Task: estimate the r2SCAN+rVV10 result for a neutral vacancy on the cobalt sublattice (V<sub>Co</sub>) (site 1 of 3) in Co<sub>5</sub>Ge in Cmmm (36-atom cell, Co-rich) (remark: doubtful: it includes the strain energy of another functional's geometry).
Answer: E<sub>form</sub> 0.9 eV

Q: What does PBEsol give for a neutral germanium interstitial (Ge<sub>i</sub>) in Sr<sub>3</sub>GeO in Imma (30-atom cell, from the pure elements)?
A: The E<sub>form</sub> is 1.2 eV.

Q: What does r2SCAN give for a neutral Au vacancy (next to 2 Mg, 6 Y and 1 Zn) in Mg2Y3Au3Zn in Cm (27-atom cell, from the pure elements)?
A: The E<sub>form</sub> is 2.6 eV.

Task: estimate the r2SCAN result for a neutral vacancy on the magnesium sublattice (V<sub>Mg</sub>) in Mg<sub>2</sub>Hf<sub>2</sub>Zr in I4/mmm (25-atom cell, from the pure elements).
Answer: E<sub>form</sub> 1.6 eV

Q: What does HSE06 give for a neutral vacancy on the indium sublattice (V<sub>In</sub>) (next to 6 Ag and 6 In) in Au<sub>3</sub>Ag<sub>7</sub>In<sub>2</sub> in P3m1 (48-atom cell, from the pure elements) (remark: doubtful: it includes the strain energy of another functional's geometry)?
A: The E<sub>form</sub> is -0.2 eV.

Q: What does vdW-DF2 give for a neutral Zn vacancy (site 1 of 4) in CaSc2Zn9 in C2/m (36-atom cell, from the pure elements) (remark: doubtful: it includes the strain energy of another functional's geometry)?
A: The E<sub>form</sub> is 0.5 eV.

Task: estimate the r2SCAN+SOC result for a neutral Sc vacancy (next to 3 C) in Sc8C3Se4O in R-3m (32-atom cell, from the pure elements) (remark: doubtful: it includes the strain energy of another functional's geometry).
Answer: E<sub>form</sub> 4.9 eV

Task: estimate the HSE06 result for a neutral vacancy on the calcium sublattice (V<sub>Ca</sub>) (site 2 of 3) in SrCa<sub>5</sub>Ag<sub>6</sub> in P2/m (24-atom cell, from the pure elements) (remark: doubtful: it includes the strain energy of another functional's geometry).
Answer: E<sub>form</sub> 0.7 eV

Q: What does HSE06 give for a neutral vacancy on the oxygen sublattice (V<sub>O</sub>) (next to 4 In) in In<sub>3</sub>AlO<sub>6</sub> in P-6m2 (30-atom cell, from the pure elements) (remark: doubtful: it includes the strain energy of another functional's geometry)?
A: The E<sub>form</sub> is 3.7 eV.

Q: What does PET-OMAD-S (machine-learned potential) give for a neutral vacancy on the hafnium sublattice (V<sub>Hf</sub>) in Hf<sub>2</sub>AlN in R-3m (28-atom cell, from the pure elements)?
A: The E<sub>form</sub> is 2.6 eV.

Task: estimate the rev-vdW-DF2 result for a neutral scandium-on-ruthenium antisite defect (Sc<sub>Ru</sub>) in ScRuGa in P-62m (27-atom cell, from the pure elements) (remark: doubtful: it includes the strain energy of another functional's geometry).
Answer: E<sub>form</sub> 0.8 eV

Q: What does PBEsol give for a neutral Y-on-Zn antisite in LaYRu2Zn in Imm2 (30-atom cell, from the pure elements)?
A: The E<sub>form</sub> is 0.4 eV.

Task: estimate the MACE-MPA-0 (machine-learned potential) result for a neutral Hf-on-Zn antisite in Hf4ZnN2 in P21/m (28-atom cell, from the pure elements).
Answer: E<sub>form</sub> 2.4 eV

Q: What does HSE06 give for a neutral vacancy on the oxygen sublattice (V<sub>O</sub>) (site 1 of 6) in Sr<sub>4</sub>Hf<sub>3</sub>TiO<sub>12</sub> in P-1 (40-atom cell, from the pure elements) (remark: doubtful: it includes the strain energy of another functional's geometry)?
A: The E<sub>form</sub> is 6.9 eV.

Task: estimate the SOGGA result for a neutral aluminum-on-yttrium antisite defect (Al<sub>Y</sub>) in Y<sub>2</sub>Cu<sub>3</sub>Zn<sub>4</sub>Al in P-4m2 (40-atom cell, from the pure elements) (remark: doubtful: it includes the strain energy of another functional's geometry).
Answer: E<sub>form</sub> 2.4 eV

Q: What does PET-MAD-S 1.6 (machine-learned potential) give for a neutral vacancy on the cadmium sublattice (V<sub>Cd</sub>) (next to 4 S) in Cd<sub>3</sub>Zn<sub>2</sub>S<sub>3</sub>Te<sub>2</sub> in I-4m2 (30-atom cell, from the pure elements)?
A: The E<sub>form</sub> is 3.5 eV.